First-principles data

According to r2SCAN, Mg4Pt15In (P4/mmm) has a perceptual lightness L* of 85, an a* (CIELAB colour) of -4, a CIELAB b* (+ yellow, − blue) of 0.00 and a chroma in the CIE L*a*b* colour space of 4.
At the r2SCAN+U+rVV10 level, AgMn5Cl12 (C2/m) shows a 4d orbital population per Ag atom (occupied states) of 9.6, an occupied Ag 4d band centre relative to the VBM of -3.14 eV, a 3d orbital population per Mn atom (occupied states) of 5.2, an occupied Mn 3d band centre relative to the VBM of -2.85 eV, a 3p orbital population per Cl atom (occupied states) of 5.6 and an occupied Cl 3p band centre relative to the VBM of -2.62 eV.